Calculations on an O atom (neighbours Ga at 1.83 Å (which has 4 O), Ga at 1.86 Å (3 O), Zn at 1.97 Å (4 O); 3.02 Å from the defect) at an O vacancy (charge 0; the missing O was bonded to 1 In, 1 Ga and 1 Zn; nearest metals Zn at 1.3 Å, Ga at 2.0 Å, In at 2.4 Å, Ga at 3.2 Å and Ga at 3.5 Å) in amorphous InGaZnO4 (cooled at 270 K/ps) with r2SCAN with half a core hole (remark: such values missed their lab check; a learned potential made the glass) yield an O K-edge absorption onset shift relative to the same atom without the defect of -0.81 eV and an O K-edge XAS centroid shift vs. the same atom in the defect-free structure of 0.03 eV.